First-principles data

CoFeY₂Ge₄ (C2) (chemically ordered, Amm2) was studied in r²SCAN, where its calculated band gap equals 0.00 eV.
VTaZr₂Ge₂ (Immm) was studied in r²SCAN, where its calculated band gap equals 0.00 eV.
Pd2Ga3 (P63/mmc) (on the lattice of Pd2Sn3) was studied in rMS-RPBEl, where its calculated band gap equals 0.00 eV.
Zr2In (Cmcm) (on the lattice of Ti2In) was studied in HSE06, where its calculated band gap equals 0.00 eV.
AuV (P4/mmm) (-1.5% uniaxial deformation along [001]) was studied in PBEsol, where its calculated band gap equals 0.00 eV.
Within HSE06, Al₄NP₂Sb (Amm2) (shear strain of +4.5% between the [010] and [001] directions) is found to have a calculated band gap of 0.00 eV.
AlAuB4 (P6/mmm) (at 6 GPa) was studied in HSE12s, where its calculated band gap equals 0.00 eV.
UIrGa5 (P4/mmm) (+1.5% uniaxial strain along [100]) was studied in r2SCAN+SOC, where its calculated band gap equals 0.00 eV.